Computed values

With PBEsol, we obtain for Li₂In₂STe₃ [C2] a formation energy of -0.7 eV/atom.
Calculations on RhAl3 [Cmcm] with PBEsol yield a bulk modulus of 138 GPa.
With PET-OMat-S (machine-learned potential), we obtain for L21 NbRu₂Al (+1% (001) biaxial strain) (remark: without LO-TO splitting) a highest zone-center phonon frequency of 295 cm-1.
With PET-OMat-S (machine-learned potential), we obtain for Ba₂Eu₂InGa₃Al₄ [I4mm] a formation energy of -0.4 eV/atom.
With r²SCAN+rVV10, we obtain for Zn2InGa [P4/mmm] (remark: doubtful) a mean Fermi velocity of 11.63 10⁵ m/s.
Calculations on Cd₃STe₂ [Cmc2₁] with vdW-DF-C09 yield a volume of 31 Å³/atom.
Calculations on D022-Mn3Ga [I4/mmm] (+2% uniaxial strain along [001]) with PBEsol yield a calculated band gap of 0.0 eV. As measured, unstrained Mn3Ga (tetragonal DO22, I4/mmm) has a band gap of 0 eV (a metal, no gap).
With LDA, we obtain for AgCd2InS4 [I-42m] (-4.5% biaxial strain in the (001) plane, other dimensions held) (remark: without LO-TO splitting) a highest zone-center phonon frequency of 363 cm-1.
With PBEsol, we obtain for Ga₅Al₃N₇P [P3m1] (remark: without LO-TO splitting) a highest zone-center phonon frequency of 775 cm-1.
Calculations on CoSnSi [P2₁/m] with WC yield a calculated band gap of 0.0 eV.
Calculations on Y4Zr2CN5 [C2/m] with PET-OMat-S (machine-learned potential) yield a formation energy of -1.6 eV/atom.
Calculations on TiZr2Zn3 [P4/mmm] with r²SCAN+rVV10 yield a density of states within about 0.4 eV of the Fermi level of 0.528 states/eV per atom.
Calculations on BaAuO₂ [P6₃/mmc] with LDA yield a calculated band gap of 0.0 eV.
Calculations on W3Ti [Ama2] with HISS+SOC (remark: doubtful) yield a density of states within about 0.2 eV of the Fermi level of 0.640 states/eV per atom.
With HSE06, we obtain for half-Heusler ScRhTe a formation energy of -1.4 eV/atom.
With PET-OMAD-S (machine-learned potential), we obtain for Pb₄MgTeSe₄ [I4/m] a bulk modulus of 45 GPa.
With vdW-DF-C09, we obtain for ZrAgZn₄ [F4̄3m] a calculated band gap of 0.0 eV.
With r2SCAN, we obtain for MgAl₄ [I4/m] a phonon-limited resistivity at 300 K of 4 μΩ cm.
With LDA, we obtain for CaSiTeO6 [P-6c2] a calculated band gap of 3.2 eV.
Calculations on ScZrRuCu [F4̄3m] with revTPSS yield a formation energy of -0.4 eV/atom.
With HSE06, we obtain for Rb2CdF4 [I4/mmm] (+1.6% biaxial strain in the (001) plane, other dimensions held) a calculated band gap of 5.9 eV.
Calculations on K2NiF4-type C2S (under +1.5% shear between [001] and [100]) with r2SCAN yield an energy relative to the unstrained cell of 0.827 meV/atom and a shear stress of 1.670 GPa.
With r²SCAN+rVV10, we obtain for Ba2NiHg [R3m] a density of states within about 0.2 eV of the Fermi level of 0.848 states/eV per atom and a mean Fermi velocity of 3.047 10⁵ m/s.
With PET-MAD-S 1.6 (machine-learned potential), we obtain for Hf₂ZrTiN₄ [P6̄m2] a lowest optical phonon at the zone centre (negative if imaginary) of 88.87 cm⁻¹.